Compound, Case, Functional, Remark, "ΔΔE_TS (covered − clean, each vs. gas phase) [eV]"
the reaction Ru(C6H6)(chd)* → Ru(C6H6)* + chd* on Ru(0001) precovered with 1.3 chd per nm², "1.59 nm² cell, chd: 1,3-cyclohexadiene", optB88-vdW//rev-vdW-DF2, "the same calculation in rev-vdW-DF2 missed its lab check on clean surfaces' barriers; the search may have missed a lower arrangement of the layer; the clean surface's value is doubtful; only an estimate, as no saddle converged; it binds differently on the clean surface", 2.13